DFT results

Q: What does N12 give for a (100) film of Ba2MgF6 (about 8 Å thick (on the ordered crystal's own axes))?
A: The EA is 1.50 eV.

Task: estimate the HSE06 result for La8P3NS3 in R-3m.
Answer: mean density of states in a window of roughly ±0.4 eV centred on EF 0.522 states/eV per atom

Q: What does BEEF-vdW give for Sc substituting for Y (next to 1 Ni and 6 Pt) in Y3Pt2Ni in P21/m (1 in 12)?
A: The mean density of states in a window of roughly ±0.4 eV centred on EF is 0.661 states/eV per atom.

Task: estimate the r2SCAN result for a (100) film of Ba3Sr2Pt (about 9 Å thick (on the ordered crystal's own axes)).
Answer: mean density of states in a window of roughly ±0.2 eV centred on EF 0.925 states/eV per atom

Task: estimate the HISS result for an In3GaP3Sb(010) slab in Amm2 (8.4 Å film).
Answer: ionisation energy 5.10 eV

Task: estimate the r2SCAN result for lithium on the cobalt site (site 1 of 2) in orthorhombic Co2Si (1 in 16).
Answer: mean density of states in a window of roughly ±0.4 eV centred on EF 0.651 states/eV per atom, spin polarization ratio near the Fermi energy -27.46 %, total magnetic moment per cell 9.792 μ_B and maximum spin magnetic moment on a single atom 1.179 μ_B

Q: What does r2SCAN give for the (001) surface of RuAl2 in I4/mmm (12.6 Å film)?
A: The surface energy is 1.79 J m-2.

Q: What does PBEsol give for a neutral V vacancy in KAg2VO4 in I-42m (32-atom cell)?
A: The total magnetic moment per cell is 3 μ_B and the maximum spin magnetic moment on a single atom is 0.458 μ_B.

Q: What does r²SCAN+rVV10 give for Cl substituting for Te (next to 6 Sb) in GeSb2Te4 in R3m (1 in 28)?
A: The calculated max. energy gap near EF is 0.309 eV and the calculated energy gap between occupied and unoccupied states is 0.000 eV.

Task: estimate the PBEsol result for a neutral hydrogen interstitial in FeCo6Ge in P-6m2 (24-atom cell).
Answer: mean density of states in a window of roughly ±0.4 eV centred on EF 1.200 states/eV per atom, spin polarization ratio near the Fermi energy -37.19 %, total magnetic moment per cell 29.91 μ_B and maximum spin magnetic moment on a single atom 2.438 μ_B

Task: estimate the AM05 result for ScZrS3 in P-6c2 (remark: doubtful: it includes the strain energy of another functional's geometry).
Answer: formation energy per atom -1.68 eV per atom

Task: estimate the HSE06 result for the (100) surface of CaPtPdGa2 in P4/nmm (8.2 Å film).
Answer: work function Φ 3.66 eV

Task: estimate the LDA result for NiCu3Al in Cm.
Answer: mean density of states in a window of roughly ±0.4 eV centred on EF 0.608 states/eV per atom and maximum spin magnetic moment on a single atom 0.000 μ_B

Task: estimate the PBEsol result for Er substituting for Sc in ScAl4N5 in I-4m2 (1 in 5).
Answer: cell parameter a 3.163 Å, unit-cell edge length c 22.51 Å, mean distance between the dopant and its 4 nearest neighbours 2.154 Å and relative change in mean atomic volume 0.773 %

Task: estimate the HSE06 result for a neutral hydrogen interstitial in MgRuNiGa in Pmmm (32-atom cell, from the pure elements) (remark: doubtful: it includes the strain energy of another functional's geometry).
Answer: ΔEf -0.18 eV

Q: What does SevenNet-l3i5+D3(BJ) (machine-learned potential) give for BaSr2Nb2O8 in R3m?
A: The volume is 16.6 Å³ per atom.

Task: estimate the PBEsol+DMFT result for NbCoSi in F-43m.
Answer: long-time d-shell moment in the paramagnet (maximum over sites) 0.061 μ_B and largest instantaneous d-electron local moment 1.714 μ_B

Q: What does HSE06 give for a (001) film of CaIn2Ir4Sn4 (about 14 Å thick (on the ordered crystal's own axes), with Ga for the outermost Sn)?
A: The mean density of states in a window of roughly ±0.2 eV centred on EF is 0.287 states/eV per atom.

Q: What does LDA give for Re substituting for Ga in α-Ga2O3 in R-3c (1 in 16)?
A: The calculated energy gap between occupied and unoccupied states is 0.000 eV.

Q: What does HSE06 give for a (11-20) thin film of BaPdP (about 8 Å thick (on the ordered crystal's own axes), with La for the outermost Ba)?
A: The work function Φ is 3.87 eV.

Task: estimate the HSE06 result for platinum on the cobalt site in ZrTaCoSi2 in I-4m2 (1 in 5).
Answer: mean density of states in a window of roughly ±0.4 eV centred on EF 0.427 states/eV per atom, spin polarization ratio near the Fermi energy 9.72 %, total magnetic moment per cell 9.186 μ_B and maximum spin magnetic moment on a single atom 1.885 μ_B

Q: What does HSE06 give for the (001) surface of GaAlCl4 in P21/c (4.7 Å film)?
A: The ionisation energy is 7.54 eV.

Task: estimate the HSE06+D3(BJ) result for Cd substituting for Pt in 1T-PtSe2 in P-3m1 (1 in 9).
Answer: mean density of states in a window of roughly ±0.4 eV centred on EF 0.183 states/eV per atom

Q: What does r²SCAN+D3(BJ) give for Bi2Sb2S3Te3 in C2/m?
A: The cell parameter a is 7.180 Å, the length of lattice vector b is 4.145 Å and the unit-cell edge length c is 19.76 Å.

Q: What does LDA give for Ba2YO3F in P4/nmm?
A: The calculated max. energy gap near EF is 3.488 eV and the calculated energy gap between occupied and unoccupied states is 3.488 eV.

Task: estimate the LDA result for YZnGa3 in I4mm.
Answer: mean density of states in a window of roughly ±0.2 eV centred on EF 0.233 states/eV per atom

Q: What does LDA give for NaMgAsO4 in I-4?
A: The calculated max. energy gap near EF is 3.770 eV and the calculated energy gap between occupied and unoccupied states is 3.770 eV.

Task: estimate the PBEsol result for gadolinium on the yttrium site (site 2 of 2) in Y6As5S in C2/m (1 in 18).
Answer: cell parameter a 6.996 Å, length of lattice vector b 12.11 Å, unit-cell edge length c 6.995 Å, mean distance between the dopant and its 6 nearest neighbours 2.863 Å and relative change in mean atomic volume 0.175 %

Q: What does WC give for Hf3ZrPd2 in P4mm?
A: The mean density of states in a window of roughly ±0.4 eV centred on EF is 0.688 states/eV per atom.

Task: estimate the r2SCAN result for Nb substituting for W in WMnRu2 in Fm-3m (1 in 8).
Answer: mean density of states in a window of roughly ±0.4 eV centred on EF 0.383 states/eV per atom, spin polarization ratio near the Fermi energy 43.93 %, total magnetic moment per cell 37.59 μ_B and maximum spin magnetic moment on a single atom 3.844 μ_B

Q: What does PET-OMat-S (machine-learned potential) give for the (010) surface of AuCu4 in Immm (5.3 Å film)?
A: The surface energy is 1.42 J m-2.
As measured, Cu0.8Au0.2 (alloy) has a mean surface energy of 1.16 J/m² (1123 K).

Task: estimate the LDA result for zinc on the chromium site in Mg2InCr3S8 in R-3m (1 in 6) (remark: not the ground state).
Answer: total magnetic moment per cell 14 μ_B and maximum spin magnetic moment on a single atom 3.237 μ_B